compound & symmetry & system & theory & result & measured \\
\hline
rhombohedral Y$_{3}$O & R$\bar{3}$c & (11$\bar{2}$3) surface & r²SCAN & E$_{vac}$ − E$_{F}$ 3.19 eV & - \\
trigonal Bi$_{2}$MgO$_{6}$ & P321 & - & HSE & calculated band gap E$_{g}$ 1.75 eV & Bi2MgO6 (P42/mnm): optical gap = 1.8 eV (diffuse reflectance) \\